α-cristobalite SiO2(101) terminated by 4.9 non-geminal single silanol groups per nm², reaction O-AlMeCl* + H2O → O-AlCl(OH)* + CH4 (co-reactant's ligand exchange; following O-H* + AlMe2Cl → O-AlMeCl* + CH4; the grafted Al is bonded to one O and one OH of the surface), 1.63 nm² cell
functional: RPBE//r²SCAN+rVV10
remark: not checked against measurements
adsorption energy before reaction, E(adsorbed) − E(separated): -0.81 eV
energy of the separated products relative to the separated reactants: -1.35 eV
reaction energy from separated reactants to separated products, best site found: -1.55 eV
reaction energy excluding product desorption (separated reactants to adsorbed products): -1.27 eV
desorption energy of the volatile product: -0.09 eV

clean Si(001)-2×1, reaction Si2H6(g) → Si2H5* + H* (dissociative adsorption; Si2H5 goes to the Ge atom and H to the Si atom) at the two atoms of one dimer (bare Si and bare Ge), 2.36 nm² cell
functional: RPBE//r²SCAN+rVV10
remark: not checked against measurements
adsorption energy before reaction, E(adsorbed) − E(separated): 0.11 eV
energy of reaction, from isolated reactants to product: -1.21 eV

Si(001)-(2×1):Cl, reaction GeH2(g) + Cl* → GeH2Cl* (insertion in a surface bond) at a surface Si atom, 2.36 nm² cell
functional: HSE06-D3(BJ)//r²SCAN+rVV10
remark: not checked against measurements
adsorption energy before reaction, E(adsorbed) − E(separated): -0.55 eV
energy of reaction, from isolated reactants to product: -1.92 eV

(0001) surface of β-Si3N4 covered by 6.0 NH2 and 6.0 NH per nm², reaction N-H* + Si(nPr)(OMe)3 → N-Si(nPr)(OMe)2* + MeOH (first ligand exchange), 1.50 nm² cell
functional: ωB97M-V//r²SCAN+rVV10
remark: not checked against measurements
adsorption energy before reaction, E(adsorbed) − E(separated): -0.81 eV
energy of the separated products relative to the separated reactants: -0.11 eV
reaction energy from separated reactants to separated products, best site found: -0.19 eV
reaction energy excluding product desorption (separated reactants to adsorbed products): -0.57 eV
desorption energy of the volatile product: 0.47 eV